First-principles data

1. ScNi4Sn in No. 216, r2SCAN structure: HSE06 ballistic conductance per area (across the (001) plane) 0.489 ×10¹⁵ S/m², ballistic conductance per area (across the (110) plane) 0.525 ×10¹⁵ S/m², ballistic conductance per area (across the (111) plane) 0.533 ×10¹⁵ S/m²
2. MgRuSn4 in No. 140, r2SCAN structure: HSE06 ballistic conductance per area (across the (001) plane) 0.236 ×10¹⁵ S/m², ballistic conductance per area (across the (100) plane) 0.0999 ×10¹⁵ S/m², ballistic conductance per area (across the (110) plane) 0.108 ×10¹⁵ S/m², ballistic conductance per area (across the (101) plane) 0.164 ×10¹⁵ S/m², ballistic conductance per area (across the (111) plane) 0.150 ×10¹⁵ S/m²
3. SrZn2 in No. 74, r2SCAN structure, axes a < c < b: r2SCAN + SOC ballistic conductance per area (across the (001) plane) 0.373 ×10¹⁵ S/m², ballistic conductance per area (across the (100) plane) 0.364 ×10¹⁵ S/m², ballistic conductance per area (across the (010) plane) 0.380 ×10¹⁵ S/m², ballistic conductance per area (across the (110) plane) 0.369 ×10¹⁵ S/m², ballistic conductance per area (across the (101) plane) 0.372 ×10¹⁵ S/m², ballistic conductance per area (across the (011) plane) 0.374 ×10¹⁵ S/m²
4. AuTe2Cl in No. 63, r2SCAN structure, axes a < c < b: LAK (remark: without dispersion, so weakly bound layers or chains may lie too far apart; its Fermi surface is small, so slight doping could change this greatly) ballistic conductance per area (across the (001) plane) 0.0283 ×10¹⁵ S/m², ballistic conductance per area (across the (100) plane) 0.0364 ×10¹⁵ S/m², ballistic conductance per area (across the (010) plane) 0.00460 ×10¹⁵ S/m², ballistic conductance per area (across the (110) plane) 0.0346 ×10¹⁵ S/m², ballistic conductance per area (across the (101) plane) 0.0367 ×10¹⁵ S/m², ballistic conductance per area (across the (011) plane) 0.0231 ×10¹⁵ S/m²
5. Y5Pd2In4 in No. 55, r2SCAN structure, axes c < a < b: r2SCAN + SOC ballistic conductance per area (across the (001) plane) 0.398 ×10¹⁵ S/m², ballistic conductance per area (across the (100) plane) 0.252 ×10¹⁵ S/m², ballistic conductance per area (across the (010) plane) 0.180 ×10¹⁵ S/m², ballistic conductance per area (across the (110) plane) 0.245 ×10¹⁵ S/m², ballistic conductance per area (across the (101) plane) 0.396 ×10¹⁵ S/m², ballistic conductance per area (across the (011) plane) 0.396 ×10¹⁵ S/m²
6. Ca3Ga5 in No. 63, r2SCAN structure, axes a < b < c: HSE06 ballistic conductance per area (across the (111) plane) 0.311 ×10¹⁵ S/m²
7. CrSi2-type TaGe2, r2SCAN structure: PBEsol ballistic conductance per area (across the (0001) plane) 0.396 ×10¹⁵ S/m², ballistic conductance per area (across the (10-10) plane) 0.434 ×10¹⁵ S/m², ballistic conductance per area (across the (11-20) plane) 0.449 ×10¹⁵ S/m², ballistic conductance per area (across the (10-11) plane) 0.441 ×10¹⁵ S/m²
8. Ni2B in No. 140: LAK (remark: not checked against measurements) ballistic conductance per area (across the (001) plane) 1.10 ×10¹⁵ S/m², ballistic conductance per area (across the (100) plane) 0.814 ×10¹⁵ S/m², ballistic conductance per area (across the (110) plane) 0.876 ×10¹⁵ S/m², ballistic conductance per area (across the (101) plane) 1.04 ×10¹⁵ S/m², ballistic conductance per area (across the (111) plane) 1.02 ×10¹⁵ S/m², ballistic conductance per area (mean over all planes) 0.967 ×10¹⁵ S/m²
9. BaGaGe in No. 194, r2SCAN structure: PBEsol ballistic conductance per area (across the (0001) plane) 0.288 ×10¹⁵ S/m², ballistic conductance per area (across the (10-10) plane) 0.350 ×10¹⁵ S/m², ballistic conductance per area (across the (11-20) plane) 0.356 ×10¹⁵ S/m², ballistic conductance per area (across the (10-11) plane) 0.349 ×10¹⁵ S/m²
10. LuPtSn in No. 189, r2SCAN structure: PBEsol ballistic conductance per area (across the (0001) plane) 0.408 ×10¹⁵ S/m², ballistic conductance per area (across the (10-10) plane) 0.205 ×10¹⁵ S/m², ballistic conductance per area (across the (11-20) plane) 0.199 ×10¹⁵ S/m², ballistic conductance per area (across the (10-11) plane) 0.381 ×10¹⁵ S/m²
11. LaPt in Cmcm, r2SCAN structure, axes a < c < b: PBEsol ballistic conductance per area (across the (111) plane) 0.710 ×10¹⁵ S/m²
12. TaTe4 in No. 124, r2SCAN structure: HSE06 (remark: without dispersion, so weakly bound layers or chains may lie too far apart) ballistic conductance per area (across the (001) plane) 0.253 ×10¹⁵ S/m², ballistic conductance per area (across the (100) plane) 0.118 ×10¹⁵ S/m², ballistic conductance per area (across the (110) plane) 0.117 ×10¹⁵ S/m², ballistic conductance per area (across the (101) plane) 0.208 ×10¹⁵ S/m², ballistic conductance per area (across the (111) plane) 0.183 ×10¹⁵ S/m²